Computed values

At the WC level, monoclinic K2NaGa3Te6 in C2/m, #12 shows an E_f of -0.52 eV/atom.